Computed values

At the MS0 level, V(Au)[0] in ZrAuGa₂ (space group P4/mmm, no. 123) (32-atom cell, from the pure elements) (remark: doubtful: it includes the strain energy of another functional's geometry) shows a defect formation energy of 1.9 eV.
According to OFR2, Co(Au)[0] (8-fold site) in CoPdAu₂In (space group P3m1, no. 156) (30-atom cell, from the pure elements) (remark: doubtful: it includes the strain energy of another functional's geometry) has a defect formation energy of 1.3 eV.
At the AM05 level, Tiᵢ[0] in ScZrTi₂P₂ (space group I4mm, no. 107) (30-atom cell, from the pure elements) (remark: doubtful: it includes the strain energy of another functional's geometry) shows a defect formation energy of 4.8 eV.
At the BEEF-vdW level, Oᵢ[0] in W₅Mo₃ (space group Pmm2, no. 25) (32-atom cell, W-rich) (remark: doubtful: it includes the strain energy of another functional's geometry) shows a defect formation energy of 0.6 eV.